* sublimation 1/2 Er2(OtBu)2(C5H5)4(s) → ErC14H19O(g), molecular crystal, space group P21/c, Z = 2 in the primitive cell: rev-vdW-DF2 (remark: this method missed its lab check on differences between like compounds; this functional's sublimation energies depend on the pseudopotentials) ΔE<sub>sub</sub> (static, no vibrations) 186.2 kJ mol⁻¹, sublimation enthalpy ΔH<sub>sub</sub> at 298 K 176.8 kJ mol⁻¹
* solid Nd(C2H12B2N)3(thf) (C2H12B2N has SMILES [BH3-][N+]([BH3-])(C)C), molecular crystal, space group Pca21, 8 formula units per primitive cell, an ordered model of a disordered crystal: rev-vdW-DF2 (remark: this method missed its lab check on differences between like compounds; this functional's sublimation energies depend on the pseudopotentials) ΔE<sub>sub</sub> (static, no vibrations) 142.6 kJ mol⁻¹, approximate solid-to-gas enthalpy change at 298 K (static energy change − 2RT) 137.7 kJ mol⁻¹, ΔE (crystal → unrelaxed gas-phase molecules) 149.5 kJ mol⁻¹, energy of the gas-phase optimised molecule relative to the isolated molecule in its crystal conformation -6.9 kJ mol⁻¹
* solid Cu(C14H20O2)2 (C14H20O2 has SMILES CC(C)(C)C1=CC=C(C(C)(C)C)C(=O)C1=O), molecular crystal, space group P21/c, 2 formula units per primitive cell: r2SCAN+rVV10//rev-vdW-DF2 (remark: the same calculation in rev-vdW-DF2 missed its lab check on differences between like compounds) ΔE<sub>sub</sub> (static, no vibrations) 173.9 kJ mol⁻¹, approximate solid-to-gas enthalpy change at 298 K (static energy change − 2RT) 169.0 kJ mol⁻¹
* sublimation 1/2 In2(C12H27O4Si)2(Me)4(s) → InC14H33O4Si(g) (C12H27O4Si has SMILES CC(C)(C)O[Si]([O-])(OC(C)(C)C)OC(C)(C)C), molecular crystal, space group Pnn2, 2 formula units per primitive cell, hypothetical packing copied from the Al analogue: r2SCAN+rVV10//rev-vdW-DF2 (remark: the same calculation in rev-vdW-DF2 missed its lab check on differences between like compounds; the real compound may be bridged, and far less volatile) ΔE<sub>sub</sub> (static, no vibrations) 171.7 kJ mol⁻¹, approximate solid-to-gas enthalpy change at 298 K (static energy change − 2RT) 166.8 kJ mol⁻¹
* solid Fe(C9H15O2)3 (C9H15O2 has SMILES CCCCC(C(C)=O)=C(C)[O-]), molecular crystal, space group P-1, 2 formula units per primitive cell, hypothetical packing copied from the Co analogue: rev-vdW-DF2 (remark: this method missed its lab check on differences between like compounds; this functional's sublimation energies depend on the pseudopotentials) ΔE<sub>sub</sub> (static, no vibrations) 195.1 kJ mol⁻¹, approximate solid-to-gas enthalpy change at 298 K (static energy change − 2RT) 190.1 kJ mol⁻¹, ΔE (crystal → unrelaxed gas-phase molecules) 221.4 kJ mol⁻¹, energy of the gas-phase optimised molecule relative to the isolated molecule in its crystal conformation -26.3 kJ mol⁻¹
* solid Eu(C2H12B2N)3(thf) (C2H12B2N has SMILES [BH3-][N+]([BH3-])(C)C), molecular crystal, space group Pca21, 8 formula units per primitive cell, an ordered model of a disordered crystal: PBE0-D4//rev-vdW-DF2 (remark: the same calculation in rev-vdW-DF2 missed its lab check on differences between like compounds) ΔE<sub>sub</sub> (static, no vibrations) 115.7 kJ mol⁻¹, approximate solid-to-gas enthalpy change at 298 K (static energy change − 2RT) 110.7 kJ mol⁻¹, D4 dispersion contribution to the static sublimation energy 122.3 kJ mol⁻¹
* solid Fe(C13H15N2)2 (C13H15N2 has SMILES CC(C)(C)[N-]c1cccc2cccnc12), molecular crystal, space group C2/c, 4 formula units per primitive cell: r2SCAN+rVV10//rev-vdW-DF2 (remark: the same calculation in rev-vdW-DF2 missed its lab check on differences between like compounds) ΔE<sub>sub</sub> (static, no vibrations) 173.9 kJ mol⁻¹, approximate solid-to-gas enthalpy change at 298 K (static energy change − 2RT) 168.9 kJ mol⁻¹
* solid Fe2(C3H6Se2)(CO)6 (C3H6Se2 has SMILES [Se-]CCC[Se-]), molecular crystal, space group P21, 2 formula units per primitive cell, an ordered model of a disordered crystal: r2SCAN+rVV10//rev-vdW-DF2 (remark: the same calculation in rev-vdW-DF2 missed its lab check on differences between like compounds) ΔE<sub>sub</sub> (static, no vibrations) 114.8 kJ mol⁻¹, sublimation enthalpy ΔH<sub>sub</sub> at 298 K 110.2 kJ mol⁻¹